DFT results

Al3Cu (space group P4/mmm, no. 123) | PBEsol | mean density of states in a window of roughly ±0.2 eV centred on EF 0.295 states/eV per atom | average Fermi velocity 11.12 10⁵ m/s
NiO (space group Fm-3m) | PBE (remark: not the ground state) | mean density of states in a window of roughly ±0.2 eV centred on EF 0.558 states/eV per atom | average Fermi velocity 2.909 10⁵ m/s | electron spin polarization in an energy window around EF 8.86 % | highest spin moment of any atom 1.446 μ_B [experiment: ordered moment 1.81 μB (for Ni, neutron diffraction)]
ZnAgPt6 (space group P4/mmm, no. 123), -1% uniaxial strain along [100] | PBEsol | mean density of states in a window of roughly ±0.2 eV centred on EF 0.774 states/eV per atom | strain energy per atom 0.594 meV per atom | stress along the uniaxial loading direction (positive for tension) -1.297 GPa
CrRuN2 (space group P3m1, no. 156), on the lattice of RuWN2 | PBEsol | mean density of states in a window of roughly ±0.2 eV centred on EF 0.798 states/eV per atom | electron spin polarization in an energy window around EF -10.98 % | highest spin moment of any atom 1.273 μ_B
CrTiCSi (space group R3m, no. 160) | PBEsol | mean density of states in a window of roughly ±0.2 eV centred on EF 0.963 states/eV per atom | average Fermi velocity 2.332 10⁵ m/s
O1-CoO2 (space group P-3m1) | r2SCAN | mean density of states in a window of roughly ±0.2 eV centred on EF 0.648 states/eV per atom | average Fermi velocity 1.717 10⁵ m/s | electron spin polarization in an energy window around EF -97.80 % | highest spin moment of any atom 0.716 μ_B
TiW2ZrSi4 (space group Pm, no. 6), +1.5% shear strain between [010] and [001] | PBEsol | mean density of states in a window of roughly ±0.2 eV centred on EF 0.647 states/eV per atom | strain energy per atom 1.212 meV per atom | τ 1.754 GPa
Zr3Ta3Sb2 (space group Pmm2, no. 25) | r2SCAN | mean density of states in a window of roughly ±0.2 eV centred on EF 1.063 states/eV per atom
SnNb3Zr3Sb (space group R3, no. 146) | PBE | mean density of states in a window of roughly ±0.2 eV centred on EF 1.355 states/eV per atom
InAg2N2I (space group I-4m2, no. 119), +0.5% biaxial strain in the (001) plane | PBE | mean density of states in a window of roughly ±0.2 eV centred on EF 0.330 states/eV per atom
ThCu2Pb2 (space group P4/nmm), on the lattice of ThCu2Sn2 | PBEsol | mean density of states in a window of roughly ±0.2 eV centred on EF 0.270 states/eV per atom
NbP (space group P63/mmc) | LDA | mean density of states in a window of roughly ±0.2 eV centred on EF 0.411 states/eV per atom | average Fermi velocity 3.567 10⁵ m/s